Computed values

At the harmonic transition-state theory on optB88-vdW//rev-vdW-DF2 level, the reaction SiH2* → SiH* + H* on Si-terminated NbSi2(10-12) (remark: the same calculation in rev-vdW-DF2 missed its lab check on barriers) shows a log10(kf/s⁻¹) at 200 °C of 13.0, a log10(kf/s⁻¹) at 300 °C of 13.1, a log10(kf/s⁻¹) at 400 °C of 13.1 and a log10 kb (s⁻¹ per site, unit coverages) at 300 °C of 9.6.
At the harmonic transition-state theory on r²SCAN+rVV10//rev-vdW-DF2 level, the reaction Al(CH3)3Cl* + TiCpCl2* → Ti(CH3)CpCl2* + Al(CH3)2Cl* on Al-terminated γ-TiAl(110) (remark: the same calculation in rev-vdW-DF2 missed its lab check on barriers; the energy of spin polarization is rev-vdW-DF2's; a lower minimum lies just before the saddle; only an estimate, as no saddle converged; the slab's lower magnetic state isn't used) shows a 200 °C forward rate constant per site at unit coverages, log10(k/s⁻¹) of -3.1, a 300 °C forward rate constant per site at unit coverages, log10(k/s⁻¹) of 0.0 and a 400 °C forward rate constant per site at unit coverages, log10(k/s⁻¹) of 2.2.
According to harmonic transition-state theory on optB88-vdW//rev-vdW-DF2, the reaction CHCN* → CH* + CN* on Al-terminated RuAl(100) (remark: the same calculation in rev-vdW-DF2 missed its lab check on barriers) has a log10(kf/s⁻¹) at 200 °C of -8.6, a log10(kf/s⁻¹) at 300 °C of -4.9, a log10(kf/s⁻¹) at 400 °C of -2.3 and a log10 kb (s⁻¹ per site, unit coverages) at 300 °C of 1.9.
At the harmonic transition-state theory on optB88-vdW//rev-vdW-DF2 level, Ta(NH3)F4(ads) → Ta(NH2)F4(ads) + H(ads) on ε-TaN(10-11) (N termination) (remark: the same calculation in rev-vdW-DF2 missed its lab check on barriers) shows a log10(kf/s⁻¹) at 200 °C of 0.5, a log10(kf/s⁻¹) at 300 °C of 2.5, a log10(kf/s⁻¹) at 400 °C of 3.9 and a log10 kb (s⁻¹ per site, unit coverages) at 300 °C of -7.0.
At the harmonic transition-state theory on r²SCAN+rVV10//rev-vdW-DF2 level, MoO(C2H4)Cl3* → MoOCl3* + C2H4* on Mo(110) (remark: the same calculation in rev-vdW-DF2 missed its lab check on barriers; only an estimate, as no saddle converged) shows a log10(kf/s⁻¹) at 200 °C of 0.5, a log10(kf/s⁻¹) at 300 °C of 3.0, a log10(kf/s⁻¹) at 400 °C of 4.7 and a log10 kb (s⁻¹ per site, unit coverages) at 300 °C of -5.6.
At the harmonic transition-state theory on optB88-vdW//rev-vdW-DF2 level, CH3O(a) → HCHO(a) + H(a) on the Cu(111) facet (remark: the same calculation in rev-vdW-DF2 missed its lab check on barriers) shows a log10(kf/s⁻¹) at 200 °C of 1.2, a log10(kf/s⁻¹) at 300 °C of 3.3, a log10(kf/s⁻¹) at 400 °C of 4.9 and a log10 kb (s⁻¹ per site, unit coverages) at 300 °C of 11.0.
At the harmonic transition-state theory on optB88-vdW//rev-vdW-DF2 level, the reaction iPr-amd* → CH3CH(CH2)NC(CH3)NCH(CH3)CH3* + H* on Al/Ni-terminated NiAl(110) (iPr-amd: N,N'-diisopropylacetamidinate) (remark: the same calculation in rev-vdW-DF2 missed its lab check on barriers) shows a log10(kf/s⁻¹) at 200 °C of -0.2, a log10(kf/s⁻¹) at 300 °C of 2.0, a log10(kf/s⁻¹) at 400 °C of 3.6 and a log10 kb (s⁻¹ per site, unit coverages) at 300 °C of 5.8.
According to harmonic transition-state theory on rev-vdW-DF2, the reaction Rh(CH3CH(CH2)CH3)(CO)2* + H* → Rh(CO)2* + CH3CH(CH3)CH3* on Al/Rh-terminated RhAl(110) (remark: this method missed its lab check on barriers) has a 200 °C forward rate constant per site at unit coverages, log10(k/s⁻¹) of 5.6, a 300 °C forward rate constant per site at unit coverages, log10(k/s⁻¹) of 6.9, a 400 °C forward rate constant per site at unit coverages, log10(k/s⁻¹) of 7.9 and a log10 kb (s⁻¹ per site, unit coverages) at 300 °C of 0.8.
According to harmonic transition-state theory on RPBE//rev-vdW-DF2, the reaction Al(Me-amd)* → Al* + Me-amd* on Ru(10-11) (Me-amd: N,N'-dimethylacetamidinate) has a log10(kf/s⁻¹) at 200 °C of 8.0, a log10(kf/s⁻¹) at 300 °C of 9.1, a log10(kf/s⁻¹) at 400 °C of 9.8 and a log10 kb (s⁻¹ per site, unit coverages) at 300 °C of 7.4.
According to harmonic transition-state theory on r²SCAN+rVV10//rev-vdW-DF2, the reaction RhCp(CO)2* → Rh(cyclo[CCHCHCHCH])(CO)2* + H* on Rh(111) (remark: the same calculation in rev-vdW-DF2 missed its lab check on barriers; it probably has a faster way to split; the slab's lower magnetic state isn't used) has a log10(kf/s⁻¹) at 200 °C of 9.7, a log10(kf/s⁻¹) at 300 °C of 10.2, a log10(kf/s⁻¹) at 400 °C of 10.5 and a log10 of the reactive sticking coefficient at 300 °C of 0.0.
According to harmonic transition-state theory on RPBE//rev-vdW-DF2, CH2OH(a) → CHOH(a) + H(a) on the Ni(111) facet has a log10(kf/s⁻¹) at 200 °C of 10.6, a log10(kf/s⁻¹) at 300 °C of 11.1, a log10(kf/s⁻¹) at 400 °C of 11.5 and a log10 kb (s⁻¹ per site, unit coverages) at 300 °C of 7.4.
According to harmonic transition-state theory on optB88-vdW//rev-vdW-DF2, the loss of one H atom from adsorbed C2H6 to the Al/Sc-terminated Al3Sc(111) surface, leaving C2H5* and H* (remark: the same calculation in rev-vdW-DF2 missed its lab check on barriers) has a log10(kf/s⁻¹) at 200 °C of -0.8, a log10(kf/s⁻¹) at 300 °C of 1.5, a log10(kf/s⁻¹) at 400 °C of 3.1, a log10 kb (s⁻¹ per site, unit coverages) at 300 °C of 3.2 and a log10 of the reactive sticking coefficient at 300 °C of -10.2.
According to harmonic transition-state theory on r²SCAN+rVV10//rev-vdW-DF2, the reaction Ti(CH3CH(CH3)O)* → Ti(CH3C(CH3)O)* + H* on N/Ti-terminated TiN(100) (remark: the same calculation in rev-vdW-DF2 missed its lab check on barriers; the barrier may be too low, as DFT didn't follow the whole path) has a log10(kf/s⁻¹) at 200 °C of 4.7, a log10(kf/s⁻¹) at 300 °C of 6.3, a log10(kf/s⁻¹) at 400 °C of 7.4 and a log10 kb (s⁻¹ per site, unit coverages) at 300 °C of 13.1.
According to harmonic transition-state theory on r²SCAN+rVV10//rev-vdW-DF2, Cl abstraction from adsorbed cyclo[C(CH2CH3)(SiCl2)CHCHCHCH] giving adsorbed cyclo[C(CH2CH3)(SiCl)CHCHCHCH] and adsorbed Cl on Ru/Si-terminated CsCl-type RuSi(110) (remark: the same calculation in rev-vdW-DF2 missed its lab check on barriers) has a log10(kf/s⁻¹) at 200 °C of 5.4, a log10(kf/s⁻¹) at 300 °C of 6.6, a log10(kf/s⁻¹) at 400 °C of 7.5 and a log10 kb (s⁻¹ per site, unit coverages) at 300 °C of 9.0.
According to harmonic transition-state theory on optB88-vdW//rev-vdW-DF2, the reaction CH2* → CH* + H* on Al-terminated Al3Ta(110) (remark: the same calculation in rev-vdW-DF2 missed its lab check on barriers) has a log10(kf/s⁻¹) at 200 °C of 4.3, a log10(kf/s⁻¹) at 300 °C of 5.9, a log10(kf/s⁻¹) at 400 °C of 7.0 and a log10 kb (s⁻¹ per site, unit coverages) at 300 °C of 10.5.
According to harmonic transition-state theory on optB88-vdW//rev-vdW-DF2, *Al(CH3CH(CH2)CH3)3 + *CuI → *Al(CH3CH(CH2)CH3)3I + *Cu over θ-CuAl2(001) (Al-terminated) (remark: the same calculation in rev-vdW-DF2 missed its lab check on barriers; only an estimate, as no saddle converged; further bonds break past the saddle) has a 200 °C forward rate constant per site at unit coverages, log10(k/s⁻¹) of -4.6, a 300 °C forward rate constant per site at unit coverages, log10(k/s⁻¹) of -1.8 and a 400 °C forward rate constant per site at unit coverages, log10(k/s⁻¹) of 0.2.
According to harmonic transition-state theory on RPBE//rev-vdW-DF2, the conversion of NH3* + I* to NH2* + HI* on the Si-terminated (011) slab of RhSi in the MnP structure (unit cell with b < a < c) has a 200 °C forward rate constant per site at unit coverages, log10(k/s⁻¹) of 2.6, a 300 °C forward rate constant per site at unit coverages, log10(k/s⁻¹) of 4.6, a 400 °C forward rate constant per site at unit coverages, log10(k/s⁻¹) of 6.0 and a log10 kb (s⁻¹ per site, unit coverages) at 300 °C of 12.2.
According to harmonic transition-state theory on rev-vdW-DF2, the surface reaction IrH(PF3)3* → Ir(PF3)3* + H* on the Si-terminated IrSi(011) surface (axes b < a < c) (remark: this method missed its lab check on barriers) has a log10(kf/s⁻¹) at 200 °C of 13.0, a log10(kf/s⁻¹) at 300 °C of 13.1, a log10(kf/s⁻¹) at 400 °C of 13.1 and a log10 kb (s⁻¹ per site, unit coverages) at 300 °C of 9.7.
According to harmonic transition-state theory on rev-vdW-DF2, the loss of one H atom from adsorbed AlHI2 to the Al/Ir-terminated IrAl(110) surface, leaving AlI2* and H* (remark: this method missed its lab check on barriers; a bond is so stretched that an adsorbate may be little more than its pieces) has a log10(kf/s⁻¹) at 200 °C of 11.7, a log10(kf/s⁻¹) at 300 °C of 12.0 and a log10(kf/s⁻¹) at 400 °C of 12.2.
According to harmonic transition-state theory on RPBE//rev-vdW-DF2, the loss of one H atom from adsorbed CH3CHCH2N(CH3)CH3 to the Ni/Si-terminated NiSi(111) surface, leaving CH3CCH2N(CH3)CH3* and H* has a log10(kf/s⁻¹) at 200 °C of -1.3, a log10(kf/s⁻¹) at 300 °C of 1.2, a log10(kf/s⁻¹) at 400 °C of 3.0 and a log10 kb (s⁻¹ per site, unit coverages) at 300 °C of 1.2.
According to harmonic transition-state theory on RPBE//rev-vdW-DF2, the elementary step *SiCl2N(C(CH3)(NCH(CH3)2))(CH(CH3)2) → *SiClN(C(CH3)(NCH(CH3)2))(CH(CH3)2) + *Cl on the Co/Si termination of CoSi2(110) (remark: the saddle has no imaginary mode on a rigid slab) has a log10(kf/s⁻¹) at 200 °C of 8.5, a log10(kf/s⁻¹) at 300 °C of 9.4, a log10(kf/s⁻¹) at 400 °C of 9.9 and a log10 kb (s⁻¹ per site, unit coverages) at 300 °C of 6.6.
According to harmonic transition-state theory on r²SCAN+rVV10//rev-vdW-DF2, CH2CH* → CH2* + CH* on Si-terminated C54-TiSi2(111) (remark: the same calculation in rev-vdW-DF2 missed its lab check on barriers) has a log10(kf/s⁻¹) at 200 °C of 1.3, a log10(kf/s⁻¹) at 300 °C of 3.4, a log10(kf/s⁻¹) at 400 °C of 4.9 and a log10 kb (s⁻¹ per site, unit coverages) at 300 °C of 4.8.
According to harmonic transition-state theory on RPBE//rev-vdW-DF2, the reaction cyclo[CH(SiH)CHCHCHCH]* → (Cp)* + SiH* on Si-terminated TiSi(210) (axes b < c < a) has a log10(kf/s⁻¹) at 200 °C of 6.2, a log10(kf/s⁻¹) at 300 °C of 7.5, a log10(kf/s⁻¹) at 400 °C of 8.4 and a log10 kb (s⁻¹ per site, unit coverages) at 300 °C of 5.5.
At the harmonic transition-state theory on r²SCAN+rVV10//rev-vdW-DF2 level, the reaction SiH3N(CH3)2* → SiH2N(CH3)2* + H* on Co/Si-terminated CoSi(100) precovered with 1.3 iPr-amd per nm² (1.56 nm² cell, iPr-amd: N,N'-diisopropylacetamidinate) (remark: the same calculation in rev-vdW-DF2 missed its lab check on clean surfaces' barriers; it may split as it lands; the slab's lower magnetic state isn't used; may be too fast, as any rise to the separated fragments isn't counted) shows a log10(kf/s⁻¹) at 200 °C of 12.6, a log10(kf/s⁻¹) at 300 °C of 12.7 and a log10(kf/s⁻¹) at 400 °C of 12.8.
At the harmonic transition-state theory on r²SCAN+rVV10//rev-vdW-DF2 level, the reaction Ir(Cp)* + H* → Ir* + CpH* on Ir(111) (remark: the same calculation in rev-vdW-DF2 missed its lab check on barriers; the saddle is only one stage's, and another may be higher; DFT didn't follow the whole path) shows a 200 °C forward rate constant per site at unit coverages, log10(k/s⁻¹) of -17.2, a 300 °C forward rate constant per site at unit coverages, log10(k/s⁻¹) of -12.1, a 400 °C forward rate constant per site at unit coverages, log10(k/s⁻¹) of -8.6 and a log10 kb (s⁻¹ per site, unit coverages) at 300 °C of -0.2.
According to harmonic transition-state theory on optB88-vdW//rev-vdW-DF2, the dissociation of CH3I* into CH3* and I* on Si-terminated hexagonal MoSi2(10-11) (remark: the same calculation in rev-vdW-DF2 missed its lab check on barriers) has a log10(kf/s⁻¹) at 200 °C of 5.5, a log10(kf/s⁻¹) at 300 °C of 6.6, a log10(kf/s⁻¹) at 400 °C of 7.4 and a log10 of the reactive sticking coefficient at 300 °C of -3.8.
At the harmonic transition-state theory on optB88-vdW//rev-vdW-DF2 level, the reaction Al(CH3)(Cp)* → Al(CH3)* + (Cp)* on Al/Co-terminated CoAl(110) (remark: the same calculation in rev-vdW-DF2 missed its lab check on barriers) shows a log10(kf/s⁻¹) at 200 °C of 7.9, a log10(kf/s⁻¹) at 300 °C of 8.9, a log10(kf/s⁻¹) at 400 °C of 9.6 and a log10 kb (s⁻¹ per site, unit coverages) at 300 °C of 8.7.
At the harmonic transition-state theory on optB88-vdW//rev-vdW-DF2 level, the reaction AlH2(N(CH3)3)* → AlH2* + N(CH3)3* on Co(0001) (remark: the same calculation in rev-vdW-DF2 missed its lab check on barriers; only an estimate, as no saddle converged; a reactant or product has no intact minimum; further bonds break past the saddle) shows a log10(kf/s⁻¹) at 200 °C of -1.6, a log10(kf/s⁻¹) at 300 °C of 1.0 and a log10(kf/s⁻¹) at 400 °C of 2.8.
At the harmonic transition-state theory on optB88-vdW//rev-vdW-DF2 level, the loss of one H atom from adsorbed NH2NH to the Hf/N-terminated HfN(100) surface, leaving NH2N* and H* (remark: the same calculation in rev-vdW-DF2 missed its lab check on barriers; the program warned about an electronic state) shows a log10(kf/s⁻¹) at 200 °C of -5.3, a log10(kf/s⁻¹) at 300 °C of -2.2, a log10(kf/s⁻¹) at 400 °C of 0.0 and a log10 kb (s⁻¹ per site, unit coverages) at 300 °C of 1.1.